* HfO2-Ta2O5-ZrO2-Al2O3 glass (17.6 mol% Ta2O5, 8.5 mol% ZrO2 and 3.6 mol% Al2O3, balance HfO2): r2SCAN+rVV10 (remark: a learned potential made the glass) material density 8.464 g/cm^3, E-modulus 131 GPa, average number of nearest neighbors per cation 6.20, avg. bond length 2.066 Å, formation energy E_f -3.47 eV/atom
* Se13Si34Te53 glass: r2SCAN with HSE06's shift (remark: a learned potential made the glass) n at 1550 nm 2.721
* amorphous Zn28Hf14Te58 oxide: r2SCAN meta-GGA (remark: a learned potential made the glass) static relative permittivity εr 16.2
* Hf0.77Al0.23O1.885 glass: r2SCAN meta-GGA (remark: a learned potential made the glass) static relative permittivity εr 17.1